First-principles data

Formula & System & Theory & Remark & Lowest principal value of the elastic dipole (positive if it expands the crystal) (charge 0) [eV] & Middle principal value of the elastic dipole (positive if it expands the crystal) (charge 0) [eV] & Highest principal value of the elastic dipole (positive if it expands the crystal) (charge 0) [eV] \\
\hline
rhombohedral perovskite LaAlO$_3$ & Mg substituting for Al, in its lowest form at each charge & DFT-HSE06 & rough, as the host's stress is far from linear; the supercell may bias an open shell's anisotropy; not checked against measurements & 3.2 & 12.0 & 13.8 \\